| formula | symmetry | case | method | remark | result |
|---|---|---|---|---|---|
| tetragonal (P42/nmc) ZrO2 with Ti on 12.5% of the cation sites | - | clamped to the polar phase's (111) plane at +2% biaxial strain, in its own lowest orientation, one quasi-random Zr28Ti4O64 cell | DFT (r2SCAN) | not checked against measurements; the tetragonal cell is distorted, and is tetragonal only on average | shortest edge of the pseudocubic cell 5.072 Å; middle edge of the pseudocubic cell 5.103 Å; longest edge of the pseudocubic cell 5.314 Å |
| H-covered Si₀.₅Ge₀.₅(100) surface (2×1, 1 H on each dimer atom) | - | etch step (*Si)Si(OH)3 + H2O(g) → *SiH + Si(OH)4(g) (H2O breaking the last Si-Si back bond; once the site has reacted with 2 H2O), at the Si that starts bonded to O at 1.63, O at 1.64, O at 1.65 and Si at 2.36 Å, whose 2.36 Å bond breaks, 1.22 nm² cell | HSE06-D3(BJ)//r2SCAN+rVV10 | r2SCAN+rVV10 missed its lab check on barriers; may include the relief of strain in an etched pit; one random arrangement of the alloy | reverse barrier (from the adsorbed products) 2.49 eV |
| gaseous Lu(NMe2)3 | - | - | PBE0-D3(BJ) | - | Lu-N distance (centre to ligand) 2.115 Å; intrinsic atomic orbital charge on the central Lu 1.25 e; Bader charge on the central Lu 2.07 e |
| diamond-cubic Ge | Fd-3m | Gd on Ge's site | DD-RSH-CAM | an unsure finite-size correction; not converged with the cell's size; spin-orbit coupling matters here, and is left out; may be too deep; a charge may not be stable; a less sure level; this method missed its lab check; 4f levels left out | transition level above valence band (+1/0) 0.00 eV; transition level below conduction band (+1/0) 0.71 eV |
| substitutional ruthenium on an tantalum site in a-Ru₃₇Ta₃₇N₂₆ | - | mean over sites | PBEsol on r2SCAN geometries | not checked against measurements; a learned potential made the glass; only 2 sites gave a value; sites were chosen for an easy hop of the host's atom | binding energy to a neighbouring Ta vacancy (positive if they attract) -0.13 eV; barrier to hop into a neighbouring Ta vacancy 1.01 eV; activation energy of the vacancy hop relative to Ta's own (barrier difference less binding) -0.42 eV |
| Y-Rh compound YRh₅ | P6/mmm | - | hybrid DFT (HSE06) | not checked against measurements; the lattice has imaginary phonons at 295 K in one or more functionals | ballistic conductance per area (across the (0001) plane) 1.19 ×10¹⁵ S/m²; ballistic conductance per area (across the (10-10) plane) 0.823 ×10¹⁵ S/m²; ballistic conductance per area (across the (11-20) plane) 0.864 ×10¹⁵ S/m²; ballistic conductance per area (across the (10-11) plane) 1.14 ×10¹⁵ S/m²; ballistic conductance per area (mean over all planes) 1.04 ×10¹⁵ S/m² |
| gas-phase reaction BiCl2Br → BiCl2 + Br | - | - | a collision-limit estimate on ωB97M(2)//PBE0-D3(BJ) | not checked against measurements | log10 of an upper bound on the high-pressure rate constant in s⁻¹ (200 °C) -11.1; log10 of an upper bound on the high-pressure rate constant in s⁻¹ (300 °C) -6.3; log10 of an upper bound on the high-pressure rate constant in s⁻¹ (400 °C) -2.9 |
| additional Cu atom in F-doped silica glass (SiOF) with 7% F | - | charge -1, Fermi level at mid-gap, mean over cells' lowest sites | HSE06 on r2SCAN geometries | not checked against measurements; the glass is a bond-switching model | solution energy (against a free Cu atom) 1.86 eV |
| RuCl on RuAl(100) with Al termination and an C precoverage of 5.6 per nm² | - | 1.07 nm² cell | r2SCAN+rVV10//rev-vdW-DF2 | the same calculation in rev-vdW-DF2 missed its lab check on clean surfaces; the surface itself rearranges; the layer rearranges into a higher form than its reference, and a lower one may exist | formation energy (against Ru(s), HCl(g) and H2(g)) -1.60 eV; change in adsorption energy from the clean surface (positive if weaker) -1.36 eV |
| monoclinic (P21/c) ZrO2 with La on 12.5% of the cation sites and compensating vacancies on 3.12% of the O sites, with the dopants filling adjacent cation planes in turn, normal to the polar phase's a axis | - | stress-free, Zr28La4O62 cell | hybrid DFT (HSE06) | not checked against measurements | calculated band gap (counting any defect levels) 4.98 eV |
| gas-phase ion-pair formation e⁻ + SiMe2Br → SiMeBr⁺ + CH3⁻ + e⁻ | - | - | r2SCAN-D4//ωB97X-D3(BJ) | not checked against measurements | thermochemical threshold energy at 0 K 10.82 eV |
| isolated neutral Ni–Ni diatomic system | - | lowest electronic state found, head-on collision, by centre-of-mass energy | scalar-relativistic r2SCAN | not checked against measurements | distance of closest approach (at 1000 eV) 0.527 Å; distance of closest approach (at 3000 eV) 0.3769 Å |
| missing nitrogen atom near the interface of Al₀.₂₅Ga₀.₇₅N coherently grown on GaN(0001) | - | 3.6 Å into the GaN from interface 2, the N face, (000-1), of GaN against Al0.25Ga0.75N, at a site bonded to 4 Ga | TASK | one site in one model; the same calculation in HSE06 missed its lab check | effective correlation energy U (charge +2) -0.19 eV; effective correlation energy U (charge +1) 2.78 eV; effective correlation energy U (charge 0) 0.05 eV |
| diffusion of the Si self-interstitial along the Σ11 (113)[1-10] symmetric tilt grain boundary in fluorite NiSi2 | - | - | DFT (r2SCAN) | not checked against measurements; the defect's lowest form includes an antisite, and might come apart | migration barrier in the easiest direction minus the bulk's 0.07 eV; migration barrier in the easiest direction minus the bulk's, plus the segregation energy -3.40 eV |
| porous organosilicate glass (SiCOH) with two methyl groups to three Si (modelled as Si27C18O45H54) | - | one H2O molecule | rev-vdW-DF2 on r2SCAN+rVV10 geometries | the same calculation in r2SCAN+rVV10 missed its lab check on average over such films; the glass is a bond-switching model; in some cells one of the path's saddles is unconfirmed, so the barrier may be too low, or a lower path may be missing | barrier to permeation (highest point of the easiest path through the glass, relative to the free gas, median over 5 cells) -0.23 eV; barrier to diffusion (highest point of the easiest path through the glass, relative to the lowest site, median over 5 cells) 0.22 eV |
| freestanding (011)-oriented Hf₀.₅Zr₀.₅O₂ thin film 8 cation layers thick, cut from the ferroelectric orthorhombic Pca2_1 phase | - | polar axis c, Hf and Zr in alternate planes, 1×2 cell, with 1 × (O²⁻ added on the positive face and O²⁻ taken off on the negative face) per 75 Å² cell | LDA on r2SCAN+rVV10 geometries | not checked against measurements; rough, as the bare film leaves this phase | energy change from the bare film (per pair of charges put on the faces, negative if favorable) 2.311 eV |
| InGaZnO₄ (amorphous, bare surface) | - | surface In atom (bonded to 4 O, and to F of the adsorbate; 1.0 Å below the adsorbate-free surface's top heavy atom) beside intact adsorbed XeF2, coverage 0.86 per nm² | PBEsol ΔSCF on r2SCAN+rVV10 geometries | its lab check passed, but had no case like this; one small patch, and a learned potential made the glass; its calibration, in a metal, may not carry over; at best metastable, as a reacted form is lower | core-level In 3d5/2 binding energy (from the vacuum level of the adsorbate-free surface, calibrated to one measured line) 450.02 eV |
| single Ru adatom on Cu(100) with 0.25 ML Co substituted into the top layer | - | - | DFT (PBEsol) | not checked against measurements; a lower route may have been missed; the added element's arrangement is assumed | hopping diffusion barrier in the easiest direction 1.558 eV; barrier for exchange with a surface atom 0.610 eV |
| a-SiCN:H (21 at.% H, Si₄₆N₃₂C₂₆H₂₈) | - | one N2 molecule, at one cell's bottleneck, in a ring of 11 Si, 5 C and 6 N atoms, centred 1.77 Å from the nearest atom of the undisturbed glass, closest contact N to H 2.08 Å | PBE0-D3(BJ) on r2SCAN+rVV10 geometries | not checked against measurements; the glass is a bond-switching model; for the intact gas, which may also react with the glass; counted from a lower form of the glass; the top is approximate, as no saddle converged | barrier to diffusion (highest point of the easiest path through the glass, relative to the lowest site) 0.83 eV |
| pseudomorphic Fe/Ag(110) | - | 3 monolayers | r2SCAN+rVV10 | two layers have merged into one denser, buckled layer | work function 4.31 eV; shortest distance from the first layer to substrate Ag 2.72 Å; Bader charge per atom of the first layer 0.19 e; magnitude of the top layer's Hirshfeld spin moment per atom 3.10 μB; top layer's d-band centre relative to the Fermi level -1.25 eV |
| a-Si₂N₂O | - | reaction Si-O + NH3 → Si-NH2 + H-O of one molecule with one Si-O bond, at one 1.64 Å bond picked as typical, with the attacked Si bonded to 1 O and 3 N, and the leaving O to 2 Si at an angle of 114° to the bond | r2SCAN on r2SCAN+rVV10 geometries | barely checked against measurements; a learned potential made the glass; probably about 0.2 eV too low, to judge by coupled cluster on molecules; the attacked bond doesn't fully break | transition-state energy (relative to the free gas and the empty glass) 3.17 eV |
| amorphous In₂O₃ | - | O atom (bonded to 3 In at 1.97 to 2.12 Å), defect-free, quenched sample 4 | LAK on r2SCAN geometries | such values missed their lab check; a learned potential made the glass | quadrupole coupling C_Q of ¹⁷O 4.79 MHz |
| reaction SiHI* → SiI* + H* on Si-terminated ZrSi2(021) (axes c < a < b) | - | - | RPBE//rev-vdW-DF2 | not checked against measurements | reaction energy (each species adsorbed separately) -0.66 eV |
| reaction of CH₃C(O)OOH with Si(SiH₃)(OSiH₃)₃ in water to give CH₃COOH and Si(OSiH₃)₄ | - | undissociated molecules at 1 mol/L in pure water, no explicit solvent | LC-ωPBE-D3(BJ)/SMD//B3LYP-D4 | checked against only a few measurements | Gibbs energy of reaction at 25 °C -538.1 kJ/mol |